DFT results

[r2SCAN+rVV10] Mo_2/1T-SnS₂ (monolayer) (remark: this method missed its lab check; reactions weren't searched for, so a lower one may exist): energy difference E(surface bonds broken) − E(lowest intact form) = -1.88 eV
[r2SCAN+rVV10] W_3 on TiN(111) with the next N plane completely substituted by O (remark: an idealized termination; this method missed its lab check; reactions weren't searched for, so a lower one may exist): energy difference E(surface bonds broken) − E(lowest intact form) = -2.63 eV